single N-for-O substitution in an amorphous InGaZnO4 model obtained by cooling at 270 K ps⁻¹, nearest neighbors of the original O atom: Ga (1.84 Å), Zn (1.98 Å), Zn (2.15 Å), In (2.20 Å)
functional: r²SCAN
remark: a learned potential made the glass; not checked against measurements, and a related check on crystals missed; a single hole may be bound too weakly; one site in one model
effective correlation energy U_eff: 0.58 eV